[rev-vdW-DF2] Ni(Me-amd) adsorbed on Si-terminated NiSi2(111) precovered with 15.6 Ni per nm², 1.15 nm² cell, Me-amd: N,N'-dimethylacetamidinate: shortest Ni_ads–Ni_surf distance = 2.33 Å, shortest interfacial Ni–Si bond, adsorbate Ni to surface Si = 2.58 Å, shortest interfacial N–Ni bond, adsorbate N to surface Ni = 1.95 Å, Ni–N bond length in the adsorbate = 1.84 Å, longest C–N bond in the adsorbed species = 1.46 Å, C–C bond distance in the adsorbate = 1.51 Å